Computed values

* wurtzite GaN (P63mc), Ca on Ga's site next to P on N's site, charge +1, atom: Ga with 3 N at 1.86 to 2.09 Å and 1 P at 2.16 Å, 2.2 Å from the defect: DFT-r2SCAN QTAIM atomic charge of Ga in the ground state 1.38 e, defect-induced change in the Bader charge on gallium -0.23 e